At the r2SCAN+SOC level, Sc substituting for Zr in Zr2Co [I4/mcm] (1 in 16) (remark: doubtful: it includes the strain energy of another functional's geometry) shows an energy of substitution of 0.1 eV.
At the HSE06 level, Y$_3$Ge$_2$(101) [P4/mbm, No. 127] (5.5 Å thick film) shows an electron work function of 3.2 eV.
According to HSE06, SrPdIn2Ga2 [Cmc21] has an E$_f$ of -0.5 eV atom⁻¹.
According to HSE06, the (11-20) surface of YAgOSe [R-3m] (9.9 Å film) has an average nearest-neighbour interatomic distance of 2.367 Å, an extent of the slab's atomic coordinates along the surface normal of 9.309 Å and a minimum interatomic distance of 2.133 Å.
According to PBEsol, a neutral La vacancy in LaMnRuP2 [I-4m2] (25-atom cell) has a N(E) within ~0.4 eV of E$_F$ of 0.726 states/eV per atom.
At the WC level, CuAg$_8$ [C2/m, No. 12] shows an E$_f$ of 0.0 eV atom⁻¹.
At the LAK level, Cr$_2$InSc$_3$O$_{12}$ [Amm2, No. 38] (remark: doubtful: it includes the strain energy of another functional's geometry) shows a mixing enthalpy with respect to I-42m In$_2$CrO$_6$ and I-42m Sc$_2$CrO$_6$ of 7.956 meV atom⁻¹.
At the HSE06 level, the (101) surface of Mg5IrPd4 [P4/mmm] (9.3 Å film) shows a calculated band-gap energy of 0.0 eV.
According to r2SCAN, As incorporated on the Ge sublattice (As$_{\mathrm{Ge}}$) in ordered Sn$_{0.125}$Ge$_{0.125}$Si$_{0.75}$ [P3m1, No. 156] (substitution level 1/4) has a unit-cell edge length a of 3.955 Å, a length of lattice vector c of 13.04 Å, an average distance from the dopant site to its 4 nearest neighbors of 2.458 Å and a volume change per atom of 0.017 %.
At the SG4 level, a neutral H interstitial in Nb2IrSi2 [C2/m] (30-atom cell) shows a N(E) within ~0.4 eV of E$_F$ of 0.468 states/eV per atom.
According to PBEsol, InY$_2$La [I-4m2, No. 119] has an elastic tensor component C$_{13}$ of 32.72 GPa, an elastic tensor component C$_{33}$ of 76.88 GPa, an elastic tensor component C$_{44}$ of 31.88 GPa, a ν$_{VRH}$ of 0.261, a longitudinal wave speed c$_L$ in a polycrystal of 3.649 km s⁻¹ and a transverse sound velocity v$_t$ of the polycrystalline aggregate of 2.076 km s⁻¹.
At the PBEsol level, W incorporated on the In sublattice (W$_{\mathrm{In}}$) in CuAu-type InCuS$_2$ (substitution level 1/8) shows an energy of substitution of 2.4 eV.